Relaxed structures from a DFT study of interstitial Zn at the Al core of the 30° Shockley partial in AlAs (F-43m)

They can include metastable forms and reference structures, such as a clean host or a free molecule. Learned potentials proposed many of the starting structures, and made any amorphous part.

The defect in the dipole's cell (Al288As288Zn, charge +1, net moment 1 μB), relaxed in r2SCAN:
577
Lattice="21.4726 -19.6914 0.9582 20.3661 19.6914 -0.876 0 0 16.0645" pbc="T T T"
As 12.513 9.417 -0.377
Al 14.85 10.225 -0.255
Al 28.766 10.236 -0.312
As 17.216 6.14 -0.206
As 24.183 6.13 -0.175
Al 19.54 6.949 -0.173
Al 26.492 6.947 -0.23
As 19.513 9.407 -0.187
As 26.463 9.401 -0.234
Al 21.833 10.221 -0.182
As 14.878 12.691 -0.23
Al 17.213 13.503 -0.154
Al 24.149 13.496 -0.176
Al 17.284 3.685 -0.139
Al 24.25 3.675 -0.117
As 21.835 12.679 -0.146
As 17.279 15.964 -0.063
As 24.172 15.955 -0.1
Al 15.237 0.414 0.038
Al 22.063 0.397 0.029
Al 19.614 16.802 -0.042
As 12.993 -0.463 0.126
Al 26.901 -2.872 0.227
Al 13.015 -2.926 0.281
As 29.34 -6.956 0.384
As 31.687 -3.606 0.377
Al 10.744 -6.31 0.466
Al 31.669 -6.099 0.475
As 10.779 -3.899 0.471
As 8.401 -7.015 0.594
Al 6.103 -2.902 0.712
Al 34.044 -2.855 0.815
As 6.152 -0.429 0.851
Al 3.913 0.442 0.958
As 41.285 -0.426 1.065
Al 38.992 0.412 1.131
As 34.232 -0.393 1.23
As 4.237 2.885 1.207
Al 6.598 3.685 1.273
As 6.654 6.146 1.374
Al 34.565 3.757 1.478
As 34.586 6.2 1.512
As 32.245 3.033 1.647
Al 9 6.933 1.554
Al 11.346 10.26 1.609
As 11.44 2.818 1.665
As 13.706 6.137 1.708
Al 29.946 7.013 1.661
As 29.937 9.455 1.678
As 9.598 -0.616 1.757
Al 13.763 3.678 1.784
Al 27.715 3.683 1.831
As 20.705 6.131 1.843
As 27.66 6.141 1.77
Al 23.021 6.946 1.833
Al 16.038 6.952 1.789
As 16.022 9.413 1.765
As 22.992 9.403 1.822
Al 18.351 10.225 1.82
Al 25.305 10.217 1.783
As 25.299 12.672 1.815
As 30.079 -0.437 1.93
As 18.455 2.859 1.892
As 25.416 2.856 1.894
Al 20.772 3.675 1.903
As 18.366 12.685 1.856
Al 20.69 13.505 1.873
Al 23.062 16.801 1.936
As 23.25 -0.426 2.039
Al 25.551 0.401 2.009
As 20.742 15.966 1.959
As 16.303 -0.417 2.102
Al 11.786 0.403 2.054
Al 18.606 0.407 2.054
As 18.762 -16.818 2.208
Al 21.08 -15.986 2.169
As 21.144 -13.528 2.247
As 21.078 -3.695 2.181
Al 16.437 -2.874 2.211
Al 23.393 -2.88 2.185
Al 16.532 -12.688 2.308
Al 23.468 -12.709 2.256
As 16.531 -10.236 2.333
As 23.491 -10.248 2.283
Al 18.846 -9.423 2.286
Al 25.819 -9.435 2.326
As 18.822 -6.966 2.269
As 25.811 -6.973 2.298
Al 21.138 -6.152 2.251
As 14.139 -3.708 2.309
As 28.096 -3.693 2.274
Al 30.419 -2.849 2.321
Al 14.181 -6.167 2.351
Al 28.139 -6.155 2.368
Al 9.565 -3.017 2.397
Al 32.207 0.67 2.373
As 30.495 -10.28 2.469
Al 11.894 -9.451 2.466
As 11.88 -7.004 2.497
As 32.84 -6.949 2.514
Al 7.239 -6.207 2.614
Al 35.184 -6.164 2.725
As 7.255 -3.757 2.669
Al 7.502 0.413 2.738
As 35.241 -3.695 2.812
Al 37.599 -2.891 2.909
As 2.846 -0.426 2.975
Al 0.557 0.418 3.033
As 37.825 -0.434 3.113
Al 35.542 0.397 3.246
As 7.819 2.823 3.266
As 35.671 2.868 3.451
Al 33.433 6.998 3.543
Al 10.188 3.59 3.606
As 10.181 6.074 3.591
As 12.513 9.415 3.641
Al 31.124 3.832 3.701
As 31.101 6.26 3.663
Al 12.511 6.938 3.694
Al 28.776 10.246 3.701
As 14.942 2.855 3.831
As 28.88 2.856 3.829
As 17.21 6.131 3.812
As 24.189 6.133 3.838
Al 19.536 6.946 3.844
Al 26.497 6.958 3.783
As 19.515 9.405 3.829
As 26.47 9.413 3.78
Al 14.847 10.231 3.761
Al 21.836 10.224 3.835
As 14.869 12.699 3.787
Al 24.164 13.506 3.839
As 21.945 2.855 3.92
Al 17.274 3.673 3.882
Al 24.25 3.677 3.895
As 21.847 12.685 3.869
Al 17.204 13.506 3.865
As 24.219 15.971 3.914
As 26.682 -0.427 4.048
Al 22.089 0.4 4.036
Al 28.978 0.382 3.978
As 17.26 15.968 3.96
Al 19.593 16.8 3.978
As 19.792 -0.422 4.055
Al 15.082 0.407 4.077
As 22.224 -16.812 4.172
Al 17.614 -15.989 4.233
Al 24.555 -15.984 4.181
As 17.607 -3.699 4.214
As 24.572 -3.701 4.215
Al 19.912 -2.877 4.181
As 12.746 -0.43 4.191
As 17.67 -13.527 4.301
As 24.627 -13.524 4.267
Al 19.988 -12.705 4.263
Al 26.961 -12.711 4.331
As 20.001 -10.245 4.292
As 26.995 -10.245 4.347
Al 22.323 -9.429 4.288
As 15.354 -6.976 4.343
As 22.305 -6.97 4.268
Al 17.662 -6.154 4.279
Al 24.629 -6.159 4.292
Al 12.957 -2.885 4.302
Al 26.892 -2.876 4.25
As 13.069 -10.254 4.442
Al 15.376 -9.429 4.353
As 29.344 -6.951 4.4
As 31.706 -3.596 4.389
Al 29.33 -9.429 4.453
Al 10.689 -6.149 4.49
Al 31.674 -6.089 4.49
As 10.645 -3.659 4.502
As 8.394 -6.994 4.609
Al 6.175 -2.9 4.723
Al 34.083 -2.862 4.829
As 6.438 -0.435 4.817
Al 4.098 0.411 4.944
Al 32.275 0.666 4.968
As 41.218 -0.427 5.094
Al 38.928 0.414 5.166
As 4.268 2.868 5.214
As 34.418 -0.447 5.259
Al 6.615 3.675 5.272
As 6.663 6.139 5.378
Al 34.573 3.765 5.484
As 34.594 6.207 5.533
Al 9.004 6.932 5.564
Al 11.346 10.262 5.624
As 11.395 2.787 5.706
As 32.283 3.006 5.665
As 13.694 6.119 5.728
Al 29.943 7.02 5.689
As 29.935 9.461 5.697
Al 13.739 3.653 5.81
Al 27.703 3.689 5.821
As 27.655 6.147 5.784
Al 16.029 6.943 5.805
Al 23.023 6.944 5.847
As 16.018 9.406 5.778
As 22.991 9.4 5.838
Al 18.348 10.221 5.834
Al 25.304 10.212 5.799
As 25.294 12.666 5.836
As 18.461 2.859 5.905
As 25.407 2.856 5.908
Al 20.777 3.674 5.918
As 20.707 6.13 5.857
As 18.367 12.682 5.867
Al 20.691 13.505 5.884
Al 23.067 16.806 5.937
As 30.263 -0.375 5.971
Al 18.62 0.406 6.037
Al 25.522 0.401 6.038
As 20.747 15.966 5.964
As 16.324 -0.424 6.054
As 23.228 -0.428 6.067
As 18.749 -16.817 6.227
Al 21.07 -15.985 6.188
As 21.074 -3.696 6.204
Al 16.438 -2.879 6.21
Al 23.389 -2.882 6.204
As 21.14 -13.525 6.264
Al 16.537 -12.684 6.326
Al 23.464 -12.701 6.273
As 23.492 -10.241 6.299
Al 18.847 -9.421 6.306
Al 25.821 -9.428 6.345
As 18.821 -6.965 6.291
As 25.819 -6.965 6.314
Al 21.137 -6.153 6.271
As 14.14 -3.716 6.286
As 28.119 -3.673 6.286
Al 30.447 -2.81 6.326
Al 11.656 0.388 6.273
As 16.533 -10.231 6.355
Al 11.894 -9.455 6.449
As 11.883 -7.01 6.444
Al 14.185 -6.172 6.351
Al 28.148 -6.14 6.383
As 30.497 -10.28 6.482
As 32.837 -6.949 6.531
Al 7.234 -6.219 6.642
Al 9.537 -3.014 6.635
As 7.231 -3.773 6.724
Al 35.18 -6.164 6.752
As 35.23 -3.7 6.854
Al 37.584 -2.884 6.937
As 2.873 -0.418 6.919
Al 0.576 0.418 7.002
Al 7.369 0.439 6.96
As 37.773 -0.424 7.171
As 9.54 -0.608 7.257
Al 35.481 0.439 7.3
As 7.78 2.858 7.304
As 35.669 2.894 7.474
Al 10.166 3.608 7.637
As 10.173 6.087 7.61
Al 33.426 7.009 7.557
Al 31.109 3.771 7.671
As 31.11 6.217 7.67
Al 12.507 6.94 7.71
As 12.513 9.416 7.655
Al 28.766 10.236 7.719
As 14.965 2.857 7.844
As 28.849 2.885 7.833
As 17.216 6.14 7.826
Al 26.492 6.947 7.801
As 19.513 9.407 7.845
As 26.464 9.402 7.798
Al 14.85 10.225 7.777
As 14.878 12.69 7.802
Al 29.012 0.438 7.919
As 21.942 2.852 7.939
Al 17.284 3.685 7.893
Al 24.249 3.674 7.913
As 24.183 6.13 7.857
Al 19.54 6.949 7.859
Al 21.833 10.221 7.85
As 21.835 12.679 7.886
Al 17.212 13.504 7.878
Al 24.149 13.496 7.856
As 24.172 15.955 7.932
As 26.72 -0.417 8.036
As 17.278 15.966 7.967
Al 19.612 16.802 7.99
As 19.755 -0.419 8.079
Al 15.237 0.415 8.071
Al 22.062 0.397 8.06
As 22.231 -16.813 8.179
Al 24.563 -15.986 8.185
As 17.589 -3.692 8.233
As 24.581 -3.695 8.228
Al 19.899 -2.874 8.198
As 12.993 -0.463 8.159
Al 17.615 -15.984 8.256
As 17.673 -13.524 8.32
As 24.63 -13.527 8.274
Al 19.989 -12.703 8.282
Al 26.966 -12.721 8.34
As 20.006 -10.244 8.309
Al 22.326 -9.427 8.305
As 22.311 -6.968 8.284
Al 24.634 -6.154 8.307
Al 17.651 -6.15 8.297
Al 13.015 -2.926 8.313
Al 26.902 -2.868 8.257
As 26.996 -10.253 8.361
Al 15.365 -9.423 8.37
As 15.338 -6.967 8.363
As 29.34 -6.956 8.416
As 31.691 -3.604 8.406
As 13.049 -10.23 8.459
Al 29.329 -9.434 8.467
Al 10.744 -6.31 8.498
Al 31.669 -6.093 8.507
As 10.779 -3.899 8.504
As 8.401 -7.015 8.626
Al 6.103 -2.902 8.744
Al 34.047 -2.834 8.854
As 6.152 -0.429 8.883
Al 3.913 0.442 8.99
As 41.281 -0.425 9.096
Al 38.984 0.41 9.16
As 4.237 2.885 9.24
As 34.225 -0.386 9.251
Al 6.597 3.685 9.305
As 6.654 6.146 9.406
Al 34.553 3.756 9.507
As 34.587 6.201 9.544
Al 9 6.932 9.587
Al 11.346 10.259 9.641
As 11.44 2.818 9.697
As 32.241 3.027 9.665
As 13.706 6.137 9.74
Al 29.949 7.013 9.69
As 29.937 9.455 9.71
As 9.598 -0.617 9.79
Al 13.763 3.678 9.816
As 27.659 6.145 9.803
Al 16.038 6.952 9.821
As 16.022 9.412 9.797
Al 25.305 10.216 9.815
As 25.299 12.672 9.847
As 18.456 2.859 9.924
As 25.414 2.857 9.927
Al 20.773 3.675 9.936
Al 27.71 3.688 9.856
As 20.705 6.131 9.875
Al 23.021 6.946 9.865
As 22.992 9.403 9.855
Al 18.351 10.224 9.851
As 18.366 12.685 9.887
Al 20.689 13.505 9.904
As 30.083 -0.435 9.951
Al 25.55 0.402 10.035
As 20.742 15.966 9.99
Al 23.062 16.801 9.968
As 16.303 -0.417 10.134
As 23.249 -0.426 10.071
Al 11.786 0.403 10.086
Al 18.606 0.407 10.086
As 18.762 -16.819 10.24
Al 21.079 -15.987 10.202
As 21.078 -3.695 10.213
Al 16.437 -2.874 10.243
Al 23.393 -2.88 10.216
As 21.144 -13.528 10.28
Al 16.531 -12.688 10.34
Al 23.468 -12.709 10.288
As 23.491 -10.249 10.315
Al 18.846 -9.422 10.319
As 18.822 -6.966 10.301
As 25.81 -6.974 10.33
Al 21.138 -6.151 10.283
As 14.139 -3.708 10.341
As 28.095 -3.694 10.304
Al 30.417 -2.844 10.341
Al 32.22 0.666 10.261
As 16.532 -10.235 10.365
Al 25.818 -9.435 10.358
Al 14.181 -6.167 10.384
Al 28.138 -6.155 10.399
Al 9.565 -3.017 10.43
As 30.495 -10.28 10.501
Al 11.894 -9.451 10.498
As 11.88 -7.004 10.53
As 32.84 -6.951 10.545
Al 7.239 -6.207 10.646
As 7.254 -3.757 10.701
Al 35.185 -6.167 10.758
As 35.243 -3.703 10.843
Al 7.502 0.413 10.77
Al 37.599 -2.893 10.94
As 2.845 -0.426 11.006
As 37.822 -0.436 11.146
Al 0.556 0.418 11.063
Al 35.528 0.375 11.238
As 7.819 2.823 11.298
As 35.668 2.854 11.474
Al 10.188 3.59 11.639
As 10.181 6.074 11.623
Al 33.433 6.997 11.572
Al 31.124 3.834 11.688
As 31.101 6.261 11.696
Al 12.511 6.937 11.726
As 12.513 9.414 11.673
Al 28.776 10.247 11.732
As 17.21 6.131 11.844
Al 26.497 6.959 11.815
As 26.47 9.414 11.813
Al 14.848 10.228 11.794
As 14.87 12.695 11.819
As 14.942 2.855 11.864
As 28.878 2.867 11.857
Al 17.274 3.673 11.914
Al 24.25 3.678 11.927
As 24.189 6.134 11.871
Al 19.536 6.946 11.876
As 19.515 9.405 11.861
Al 21.836 10.224 11.867
As 21.847 12.685 11.901
Al 17.205 13.503 11.897
Al 24.164 13.506 11.871
As 24.219 15.971 11.946
Al 28.967 0.399 11.965
As 21.945 2.855 11.953
As 17.263 15.964 11.99
Al 19.595 16.799 12.01
As 19.792 -0.422 12.087
As 26.68 -0.426 12.08
Al 15.082 0.407 12.109
Al 22.089 0.401 12.068
As 22.224 -16.813 12.204
Al 24.555 -15.984 12.213
As 17.607 -3.699 12.247
As 24.573 -3.7 12.247
Al 19.912 -2.877 12.213
As 12.746 -0.43 12.223
Al 17.608 -15.993 12.262
As 17.669 -13.53 12.333
As 24.627 -13.525 12.299
Al 19.986 -12.707 12.295
As 20.001 -10.246 12.324
Al 22.322 -9.429 12.32
As 22.305 -6.97 12.3
Al 17.662 -6.154 12.311
Al 24.629 -6.158 12.324
Al 12.957 -2.884 12.334
Al 26.894 -2.875 12.278
Al 26.961 -12.711 12.363
As 26.995 -10.245 12.379
Al 15.376 -9.429 12.385
As 15.354 -6.977 12.376
As 29.344 -6.951 12.431
As 31.706 -3.597 12.414
As 13.069 -10.254 12.475
Al 29.33 -9.43 12.484
Al 10.689 -6.149 12.522
Al 31.674 -6.092 12.519
As 10.645 -3.659 12.534
As 8.394 -6.993 12.641
Al 6.175 -2.901 12.755
As 6.438 -0.435 12.85
Al 34.083 -2.868 12.854
Al 32.286 0.665 12.856
Al 4.097 0.411 12.976
As 41.22 -0.428 13.125
Al 38.93 0.412 13.19
As 4.268 2.868 13.246
As 34.421 -0.448 13.289
Al 6.615 3.675 13.304
As 6.663 6.139 13.41
Al 34.583 3.755 13.506
As 34.592 6.199 13.563
Al 9.004 6.932 13.596
As 11.395 2.787 13.738
As 32.277 3.008 13.683
Al 29.941 7.022 13.718
As 29.935 9.462 13.729
Al 11.346 10.261 13.656
Al 13.739 3.653 13.842
As 13.694 6.118 13.761
As 27.655 6.147 13.817
Al 16.029 6.942 13.837
As 16.018 9.405 13.811
Al 25.304 10.212 13.832
As 18.461 2.859 13.937
As 25.408 2.858 13.941
Al 27.704 3.69 13.853
As 20.707 6.13 13.89
Al 23.022 6.945 13.879
As 22.991 9.401 13.871
Al 18.348 10.22 13.866
As 18.368 12.681 13.9
As 25.294 12.666 13.868
Al 20.691 13.505 13.916
As 30.256 -0.386 13.983
Al 20.777 3.674 13.951
As 20.748 15.966 13.996
Al 23.067 16.806 13.969
As 16.324 -0.424 14.086
As 23.227 -0.429 14.1
Al 18.62 0.406 14.07
Al 25.519 0.403 14.068
Al 21.068 -15.985 14.22
As 21.075 -3.697 14.236
Al 16.438 -2.879 14.242
Al 23.389 -2.882 14.236
As 18.747 -16.818 14.257
As 21.14 -13.526 14.296
Al 23.463 -12.701 14.305
As 23.492 -10.241 14.331
Al 18.846 -9.423 14.338
As 18.82 -6.966 14.323
As 25.819 -6.964 14.346
Al 21.137 -6.153 14.303
As 14.14 -3.716 14.318
As 28.118 -3.671 14.318
Al 11.656 0.388 14.305
Al 16.535 -12.688 14.356
As 16.532 -10.235 14.387
Al 25.821 -9.428 14.376
Al 14.185 -6.172 14.383
Al 28.149 -6.141 14.415
Al 30.45 -2.832 14.357
As 30.497 -10.28 14.514
Al 11.894 -9.455 14.481
As 11.883 -7.01 14.476
As 32.838 -6.949 14.562
Al 7.234 -6.219 14.674
Al 9.536 -3.014 14.667
Al 35.182 -6.168 14.783
As 7.231 -3.773 14.756
As 35.233 -3.702 14.881
Al 37.59 -2.892 14.968
As 2.873 -0.418 14.952
Al 0.577 0.418 15.033
Al 7.369 0.439 14.992
As 37.792 -0.433 15.204
As 9.54 -0.608 15.289
Al 35.511 0.427 15.32
As 7.78 2.858 15.336
As 35.665 2.884 15.505
As 10.173 6.087 15.642
Al 33.43 7.01 15.587
Zn 32.237 0.778 15.661
Al 10.166 3.608 15.669
Al 31.106 3.788 15.709
As 31.111 6.227 15.701
Al 12.507 6.94 15.742
As 14.965 2.857 15.876
As 28.854 2.879 15.865
Al 29.001 0.43 15.962
As 21.942 2.852 15.972
As 19.756 -0.419 16.111
As 26.713 -0.422 16.068
As 22.23 -16.813 16.21
Al 24.563 -15.986 16.217
Al 19.899 -2.874 16.23
Al 17.616 -15.987 16.286
As 24.63 -13.527 16.306
Al 19.988 -12.705 16.314
As 20.004 -10.246 16.341
Al 22.325 -9.428 16.338
As 22.31 -6.969 16.316
Al 17.651 -6.15 16.329
Al 24.633 -6.156 16.339
As 17.589 -3.692 16.265
As 24.58 -3.697 16.261
As 17.671 -13.527 16.351
Al 26.966 -12.721 16.372
As 26.996 -10.253 16.393
Al 15.366 -9.423 16.402
As 15.338 -6.968 16.395
As 13.05 -10.23 16.491
Al 29.329 -9.435 16.499
